Calculated properties

Within PBE+D3(BJ), rhombohedral TlLuPI (#160) (biaxially strained by -2.4% in the (0001) plane) is found to have a frequency of the lowest Γ-point optical mode (negative values denote imaginary frequencies) of 48.66 cm⁻¹.

Within r²SCAN, trigonal Hg$_{2}$SSe (#156) is found to have a single-crystal elastic constant C44 of 11.49 GPa, a ν$_{VRH}$ of 0.381, a polycrystalline P-wave velocity of 3.068 km s⁻¹, a transverse wave speed c$_{T}$ in a polycrystalline solid of 1.347 km s⁻¹ and a Debye temperature Θ$_{D}$ from the average sound velocity of 149.2 K.